1. H2 on Si-terminated tetragonal WSi2(112) in the presence of preadsorbed chlorine (9.6 × 10¹⁴ atoms/cm²), 1.24 nm² cell: rev-vdW-DF2 (remark: a stray imaginary mode, so a lower structure may lie near; the surface itself rearranges; the layer rearranges into a lower form than its reference; the search may have missed a lower arrangement of the layer; may include a further rebuilding of the surface) H–H bond distance in the adsorbate 0.75 Å